1. gaseous GaF3(thf), name: trifluoro(tetrahydrofuran)gallium: G0W0@ωB97X-D3(BJ)//ωB97X-D3(BJ) (remark: not checked against measurements) binding energy of the occupied level numbered 20 from the HOMO, degenerate sets counted once 33.9 eV, binding energy of the occupied level numbered 21 from the HOMO, degenerate sets counted once 35.2 eV
2. amorphous indium gallium zinc oxide with an atomic ratio of In:Ga:Zn = 2:1:2, In atom (bonded to 4 O; 3.61 Å from the defect) at an O vacancy with one H 2.1 Å away (charge -1; as H on metal; the missing O was bonded to 3 In and 1 Zn; the metals nearest to the vacant site are Zn at 1.7 Å, In at 1.7 Å, In at 2.1 Å, In at 2.6 Å and Zn at 3.6 Å): DFT-r2SCAN (remark: not checked against measurements; a learned potential made the glass; it may ionize in a larger cell; metals trap two of the electrons, and in HSE06 such forms are almost never as stable as charge +1; without the cell's charged background, about 0.2 eV higher per unit of positive charge; with the core hole its sign may differ) initial-state indium 1s core-electron binding energy minus its mean value in the film without defects 0.15 eV, initial-state In 1s core-level binding energy shift relative to the same atom in the defect-free structure -0.26 eV
3. amorphous In-Ga oxide (In:Ga = 1:5), O atom (bonded to 1 In and 2 Ga at 1.81 to 2.20 Å), defect-free, quenched sample 6: r²SCAN with semicore states (remark: such values missed their lab check; a learned potential made the glass) nuclear quadrupole coupling constant C_Q of ¹⁷O 5.37 MHz
4. F at the S site of a free-standing 2H-phase Janus MoSSe monolayer: DFT-HSE06 (remark: the spin is unsure; such sites, shapes and spins missed their lab check) total spin magnetization for charge state -1 2 μ_B
5. gas-phase reaction HfCl2F2 + HF → HfClF3 + HCl: CCSD(T)//ωB97X-D3(BJ) (remark: the same calculation in ωB97M-V missed its lab check on transition metals' reaction enthalpies) enthalpy of reaction at 298 K -21.4 kJ/mol
6. freestanding ZrO2 membrane with (-111) faces and 6 cation layers, derived from the monoclinic P21/c polymorph, each face with 2 H2O taken up, 2 La-for-Zr substitution plus 1 O vacancy per 44 Å² cell, subsurface dopants in the second cation layer: r²SCAN+rVV10 (remark: not checked against measurements) ΔE_sol(La) (hex. La2O3 in, monoclinic ZrO2 out) 0.710 eV per La
7. aluminum nitride (AlN), S-for-N substitution next to a Be-for-Al substitution, charge +1, spin 1/2, about Cs symmetry, nucleus: Al with 4 N at 1.87 to 1.90 Å, 1.9 Å from the atom with the most spin, mean of 2 alike: r²SCAN on HSE06 geometries (remark: the isotropic part lacks core polarization) isotropic ²⁷Al HFCC -26.8 MHz, b(²⁷Al) = (A∥ − A_iso)/2 0.93 MHz
8. O vacancy with added 2 H near the interface of nitrided SiO2 on the polar faces of 4H-SiC, 0.6 Å inside the nitrided a-SiO2 layer from interface 2, the (000-1) C face of 4H-SiC: DFT-r2SCAN (remark: one site in one model; its depth differs with its charge; this method missed its lab check) equilibrium Si-H bond length, charge state 0 1.470 angstrom, silicon–hydrogen harmonic stretching wavenumber, charge state 0 2282 cm-1, anharmonic Si-H stretch LVM frequency, charge state 0 2215 cm-1, Si-D stretch frequency in the harmonic approximation, charge state 0 1642 cm-1, anharmonic Si-D stretching frequency, charge state 0 1607 cm-1
9. Sn on Ga's site with added H near the interface of amorphous Al2O3 on β-Ga2O3(-201), 0.5 Å into the β-Ga2O3 from interface 1: TASK (remark: one site in one model; a metastable level in HSE06; the same calculation in HSE06 missed its lab check) charge transition level (CTL) +2/+1 with the β-Ga2O3 VBM set to zero 3.87 eV
10. Si(100)-(2×1), with one NH2 and one H on each dimer, and every NH2 on the same side of the row, band of the Si-N stretch of NH bonded to Hf and Si (one mode per cell) at the reacting site after the step N-H* + Hf(NEtMe)4 → N-Hf(NEtMe)3* + HNEtMe, 1.2 nm² cell: rev-vdW-DF2 (remark: not checked against measurements; the product may have lower forms) IR intensity per cell with the field normal to the surface 68 km/mol
11. aluminum phosphide (AlP) (space group F-43m), (111)[11-2] shear loading, all other σij = 0: HSE06 on r²SCAN geometries (remark: the same calculation in r2SCAN missed its lab check; another distortion may set in much earlier) theoretical strength in shear τth (estimated at the strain of the r²SCAN stress peak) 7.84 GPa
12. Rh (space group Fm-3m), randomly placed Ag atoms on Rh sites, 12.0 per 100 lattice sites: DFT-PBEsol typical Ag–Ag NN distance 2.70 angstrom, typical interatomic distance from silver to the closest rhodium atom 2.70 angstrom, typical Rh–Rh NN distance 2.63 angstrom
13. amorphous In-Ga-Zn oxide (In:Ga:Zn = 2:1:3), Zn atom (with a share of the trapped electrons; neighbours O at 1.96, 1.96 and 1.97 Å; H at 1.61 Å; nearest metal Zn at 2.83 Å; 1.61 Å from the defect) at an O vacancy holding one H (charge -1; as H on metal; the missing O was bonded to 2 In and 2 Zn; nearest metals Zn at 1.5 Å, In at 1.7 Å, Zn at 2.1 Å, In at 2.5 Å and In at 3.5 Å): DFT-r2SCAN (remark: such values missed their lab check; a learned potential made the glass; it may ionize in a larger cell; metals trap two of the electrons, and in HSE06 such forms are almost never as stable as charge +1) ⁶⁷Zn quadrupole coupling C_Q (eQV_zz/h) 21.5 MHz, η (EFG) 0.67
14. AlH(CH3) on Al/Ni-terminated NiAl(110) with 3.0 Me-amd nm⁻² preadsorbed, 1.64 nm² cell, Me-amd: N,N'-dimethylacetamidinate: rev-vdW-DF2 total net Bader charge summed over the adsorbate atoms 0.75 e, adsorbate-induced work function change -0.04 eV, highest-frequency harmonic mode of the adsorbate 3019 cm-1
15. interstitial H in amorphous In-Ge-O with an In/Ge atomic ratio of 5/1, EF at CBM, ½H2 as reference state, 155-atom structure no. 4: HISS (remark: a learned potential made the glass; the activation energy is too high, to judge by measurements on In-Ga-Zn oxides) sum of the lowest formation energy and the long-range migration barrier, charge +1 0.16 eV
16. the reaction Si2Cl6* → 2 SiCl3* on Si-terminated IrSi(011) (axes b < a < c) precovered with 5.1 F per nm², 1.57 nm² cell: harmonic transition-state theory on r²SCAN+rVV10//rev-vdW-DF2 (remark: the same calculation in rev-vdW-DF2 missed its lab check on clean surfaces' barriers; only an estimate, as no saddle converged; may be too fast, as any rise to the separated fragments isn't counted) log10 of the forward rate coefficient in s⁻¹ at 200 °C -16.1, log10 of the forward rate coefficient in s⁻¹ at 300 °C -11.1, log10 of the forward rate coefficient in s⁻¹ at 400 °C -7.5, log₁₀ of the reaction probability per gas-surface collision at 300 °C, without blocking by the layer -22.9